DFT results

Task: estimate the r2SCAN result for HgGeSb2 (space group I-42d).
Answer: density 6.80 g/cm³, energy above competing phases 69 meV/atom, cohesive energy 2.28 eV/atom and states at Fermi level 0.03 per eV per atom

Task: estimate the r2SCAN result for Ge2TcO6 (010) (space group Pnnm, No. 58).
Answer: ionization energy 7.36 eV

Task: estimate the r²SCAN+U result for BaCuFeO3 (space group P2/c).
Answer: volume 15.1 Å³/atom

Q: What does r²SCAN+rVV10 give for Ni3CuCd4Zn4 (space group Amm2)?
A: The shear modulus is 47 GPa and the Young's modulus is 124 GPa.

Task: estimate the r²SCAN+rVV10 result for Si3BP5 (space group P-3m1, No. 164).
Answer: energy of formation -0.16 eV/atom

Task: estimate the r²SCAN+rVV10 result for FeTiAsSe2 (space group C2/m).
Answer: volume 18.7 Å³/atom

Q: What does r2SCAN give for BaBe(BF4)F3 (space group P21, No. 4)?
A: The calculated least direct gap is 8.69 eV.

Q: What does r2SCAN give for Nb6Si (space group R-3m)?
A: The volume is 17.3 Å³/atom.